Computed values

DFT (r2SCAN) gives Cu_Co in cubic TiIrCo4 [F-43m] (1 out of 16) (remark: doubtful) an energy of substitution of 0.56 eV.
DFT (PBEsol) gives Sb_Te in tetragonal Ga2Se2Te [I41md] (1 out of 6) an energy of substitution of 1.24 eV.
DFT (r2SCAN) predicts that Y substituting for W in W2B [I4/mcm] (1 in 16) has an energy of substitution of 2.01 eV.
DFT (LDA) gives Ga_Cd (site 2 of 5) in monoclinic Cd5ZnS3Te3 [Cm] (1 out of 15) (remark: doubtful) an energy of substitution of 0.72 eV.
DFT (PBEsol) predicts that Y_La in hexagonal LaIr2Al3 [P6/mmm] (1 out of 6) has an energy of substitution of -0.33 eV.
PET-OMat-S (machine-learned potential) gives As_Si in tetragonal Sc3Si2 [P4/mbm] (1 out of 12) an energy of substitution of -0.83 eV.
PET-MAD-S 1.6 (machine-learned potential) gives Ti_Zr (next to 2 N and 2 Ru) in orthorhombic Zr4RuN2 [Cmcm] (1 out of 16) an energy of substitution of 0.36 eV.
MS-PBEl predicts that Pt substituting for Cu in 3R beta-CuCNS [R3m] (1 in 8) (remark: doubtful: it includes the strain energy of another functional's geometry) has an energy of substitution of 2.05 eV.